Computed values

[scalar-relativistic CCSD(T)] neutral Ne atom interacting with a neutral Sr atom in vacuum, lowest state found, E(AB) − E(A) − E(B) (remark: not checked against measurements): interaction energy (0.5 Å apart) = 803.9 eV, interaction energy (0.6 Å apart) = 469.9 eV, interaction energy (0.7 Å apart) = 275.8 eV, interaction energy (0.8 Å apart) = 166.2 eV, interaction energy (0.9 Å apart) = 104.7 eV, interaction energy (1 Å apart) = 69.23 eV
[scalar-relativistic PBE0] neutral Mo atom interacting with a neutral I atom in vacuum, lowest state found, E(AB) − E(A) − E(B) (remark: not checked against measurements): interaction energy (0.35 Å apart) = 8570.4 eV, interaction energy (0.4 Å apart) = 5895.5 eV, interaction energy (0.45 Å apart) = 4244.6 eV, interaction energy (0.5 Å apart) = 3159.6 eV, interaction energy (0.6 Å apart) = 1816.7 eV, interaction energy (0.7 Å apart) = 1052.7 eV
[scalar-relativistic CCSD(T)] neutral Al atom interacting with a neutral Ge atom in vacuum, lowest state found, E(AB) − E(A) − E(B) (remark: not checked against measurements): interaction energy (1.8 Å apart) = 1.086 eV, interaction energy (2 Å apart) = -0.969 eV, interaction energy (2.2 Å apart) = -1.997 eV
[scalar-relativistic CCSD(T)] an isolated pair of neutral S and Ti atoms, lowest electronic state found, relative to the separate atoms (remark: not checked against measurements): interaction energy (1.6 Å apart) = 0.593 eV, interaction energy (1.8 Å apart) = -3.045 eV
[scalar-relativistic ωB97M-V] an isolated pair of neutral Ba and W atoms, lowest electronic state found, relative to the separate atoms (remark: not checked against measurements; lacks spin-orbit coupling, which matters here): interaction energy (1.2 Å apart) = 134.2 eV, interaction energy (1.3 Å apart) = 88.06 eV, interaction energy (1.4 Å apart) = 57.77 eV, interaction energy (1.5 Å apart) = 37.33 eV, interaction energy (1.6 Å apart) = 23.70 eV, interaction energy (1.8 Å apart) = 8.875 eV
[scalar-relativistic MP2] neutral K atom interacting with a neutral Ba atom in vacuum, lowest state found, E(AB) − E(A) − E(B) (remark: not checked against measurements): interaction energy (0.4 Å apart) = 3329.0 eV, interaction energy (0.45 Å apart) = 2431.7 eV, interaction energy (0.5 Å apart) = 1817.8 eV, interaction energy (0.6 Å apart) = 1037.4 eV, interaction energy (0.7 Å apart) = 630.1 eV, interaction energy (0.8 Å apart) = 409.5 eV
[scalar-relativistic LDA] neutral B atom interacting with a neutral Zn atom in vacuum, lowest state found, E(AB) − E(A) − E(B) (remark: not checked against measurements): interaction energy (0.1 Å apart) = 10542.0 eV, interaction energy (0.125 Å apart) = 7323.8 eV, interaction energy (0.15 Å apart) = 5309.3 eV, interaction energy (0.2 Å apart) = 3015.3 eV, interaction energy (0.25 Å apart) = 1854.0 eV, interaction energy (0.3 Å apart) = 1220.2 eV
[scalar-relativistic Hartree-Fock] an isolated pair of neutral Cl and Te atoms, lowest electronic state found, relative to the separate atoms (remark: not checked against measurements): interaction energy (2 Å apart) = 0.114 eV, interaction energy (2.2 Å apart) = -1.108 eV
[scalar-relativistic CCSD(T)] neutral He atom interacting with a neutral B atom in vacuum, lowest state found, E(AB) − E(A) − E(B) (remark: not checked against measurements): interaction energy (2 Å apart) = 0.276 eV, interaction energy (2.2 Å apart) = 0.142 eV, interaction energy (2.4 Å apart) = 0.069 eV, interaction energy (2.6 Å apart) = 0.031 eV
[scalar-relativistic CCSD(T)] neutral K atom interacting with a neutral Ga atom in vacuum, lowest state found, E(AB) − E(A) − E(B) (remark: not checked against measurements): interaction energy (0.5 Å apart) = 1126.5 eV, interaction energy (0.6 Å apart) = 601.9 eV, interaction energy (0.7 Å apart) = 349.1 eV, interaction energy (0.8 Å apart) = 218.5 eV, interaction energy (0.9 Å apart) = 143.8 eV, interaction energy (1 Å apart) = 96.79 eV
[scalar-relativistic CCSD(T)] neutral Ni atom interacting with a neutral Tc atom in vacuum, lowest state found, E(AB) − E(A) − E(B) (remark: not checked against measurements; less sure, as one determinant describes the pair poorly): interaction energy (1.4 Å apart) = 13.78 eV, interaction energy (1.6 Å apart) = 3.958 eV, interaction energy (1.8 Å apart) = -0.242 eV, interaction energy (2 Å apart) = -1.691 eV
[scalar-relativistic MP2] an isolated pair of neutral P and Rb atoms, lowest electronic state found, relative to the separate atoms (remark: not checked against measurements): interaction energy (1.8 Å apart) = 5.164 eV, interaction energy (2 Å apart) = 2.627 eV, interaction energy (2.2 Å apart) = 1.426 eV, interaction energy (2.4 Å apart) = 0.249 eV, interaction energy (2.6 Å apart) = -0.397 eV
[scalar-relativistic r2SCAN] an isolated pair of neutral Br and Kr atoms, lowest electronic state found, relative to the separate atoms (remark: not checked against measurements): interaction energy (0.7 Å apart) = 636.9 eV, interaction energy (0.8 Å apart) = 389.6 eV, interaction energy (0.9 Å apart) = 252.8 eV, interaction energy (1 Å apart) = 169.7 eV, interaction energy (1.1 Å apart) = 115.3 eV, interaction energy (1.2 Å apart) = 78.48 eV
[scalar-relativistic CCSD(T)] neutral Ge atom interacting with a neutral Mo atom in vacuum, lowest state found, E(AB) − E(A) − E(B) (remark: not checked against measurements): interaction energy (1.6 Å apart) = 9.138 eV, interaction energy (1.8 Å apart) = 2.100 eV, interaction energy (2 Å apart) = -0.652 eV, interaction energy (2.2 Å apart) = -1.449 eV
[scalar-relativistic LDA] an isolated pair of neutral Al and Ag atoms, lowest electronic state found, relative to the separate atoms (remark: not checked against measurements): interaction energy (1.8 Å apart) = 0.079 eV, interaction energy (2 Å apart) = -1.851 eV, interaction energy (2.2 Å apart) = -2.608 eV
[scalar-relativistic Hartree-Fock] an isolated pair of neutral Mn and Ni atoms, lowest electronic state found, relative to the separate atoms (remark: not checked against measurements): interaction energy (1.2 Å apart) = 34.10 eV, interaction energy (1.3 Å apart) = 23.64 eV, interaction energy (1.4 Å apart) = 16.74 eV, interaction energy (1.5 Å apart) = 12.18 eV, interaction energy (1.6 Å apart) = 8.961 eV, interaction energy (1.8 Å apart) = 4.909 eV